Calculated properties

According to HSE, the W_i defect in boron carbide in Cm (remark: a lower state may be missing; this method missed its lab check) has a most positive stable charge of 2 e. According to HSE06-D3(BJ)//r2SCAN+rVV10, the reaction Ga(OCH3)3* → Ga vacancy + Ga(OCH3)3(g) at a top Ga atom (originally bonded to 3 F and 2 O) on (010) surface of fluorinated β-Ga2O3, 11.6 F atoms/nm² (lateral cell area of 1.37 nm²) (remark: not checked against measurements; a state may be metastable; the surface is metastable, as it has a lower form) has an energy to desorb the etch product of 5.35 eV. According to r2SCAN+rVV10, Sc-doped wurtzite GaN with Sc on 29.2% of cation sites (fully relaxed, single Ga34Sc14N48 SQS, single domain) (remark: not checked against measurements) has a C11 of 294 GPa, a C12 of 142 GPa, a C13 of 123 GPa, a C33 of 257 GPa and a C44 of 79 GPa. At the ωB97X-D3(BJ) level, the homogeneous gas reaction in which MoOF4 and SiH2Cl2 swap ligands to yield MoH(O)F3 and SiHCl2F shows a singlet TS entropy relative to isolated reactants (T = 298 K, p = 1 bar) of -169.4 J/(mol K) and a ZPE contribution to ΔH‡ relative to the separated reactants on the singlet surface of 5.2 kJ mol⁻¹. At the GGA-PBEsol level, the band of the Si-Si stretch of SiH bonded to Ge and two Si (mixed with the motion of the slab's own bonds; one mode per cell) at the reacting site after the step SiH2* → SiH* + H* (bridging neighbouring atoms of two dimers in one row (Si and Ge)) on otherwise clean Si(001)-2×1 (2.4 nm² cell) (remark: not checked against measurements; the product may have lower forms) shows an IR intensity per cell from the dynamic dipole normal to the surface of 0.0 km/mol. At the B2GP-PLYP-D3(BJ)//ωB97X-D3(BJ) level, the ReO3 + F⁻ channel of DEA to gaseous ReO3F (remark: not checked against measurements) shows a thermochemical threshold Eth(0 K) of 2.18 eV. At the B2GP-PLYP-D3(BJ)//ωB97X-D3(BJ) level, the gas-phase dissociation MoMeF3 → MoF3 + CH3 (remark: not checked against measurements) shows a BDE at 0 K of 2.27 eV. At the HSE06 (relaxed in HSE06) + transition-state theory with r2SCAN prefactors level, an O vacancy in amorphous In-Ga-Zn oxide (In:Ga:Zn = 1:3:2) (168-atom sample no. 6) (remark: a learned potential made the glass; not checked against measurements) shows an activation energy of the defect's diffusivity at charge +2, 100 to 400 °C of 1.72 eV and a lg(D0 / cm² s⁻¹), charge state +2, Arrhenius fit over 100–400 °C of -2.5.